Task: estimate the hybrid DFT (HSE06) result for MnFe3Co3Pt (No. 99) (remark: not the ground state; doubtful: it relaxed to a cell whose proportions differ from the given one's by over 8%).
Answer: ΔHf -0.24 eV/atom

Q: What does PET-OMat-S (machine-learned potential) give for CoPtGe8 (No. 21)?
A: The ΔHf is -0.09 eV/atom.